First-principles data

1. Ag<sub>2</sub>ZnSnTe<sub>4</sub> (silver zinc tin telluride) (space group I-4), temperature: 300: Boltzmann equation in PET-MAD, on a structure that the potential relaxed and DFT didn't share of the lattice thermal conductivity that is tunnelling between modes at 300 K by the Boltzmann equation in a learned potential 3.98 %, share of the heat-carrying phonons' scattering that is by four-phonon collisions at 300 K by the Boltzmann equation in a learned potential 22.9 %, free path beyond which half of the heat is carried at 300 K by the Boltzmann equation in a learned potential 93.4 nm, lattice thermal conductivity along a at 300 K by the Boltzmann equation in a learned potential 1.97 W/(m K), lattice thermal conductivity along b at 300 K by the Boltzmann equation in a learned potential 1.97 W/(m K), lattice thermal conductivity along c at 300 K by the Boltzmann equation in a learned potential 1.86 W/(m K)
2. HgSe<sub>2</sub> (mercury selenide) (space group C2/c): r²SCAN+rVV10 net moment 0.00 μB/atom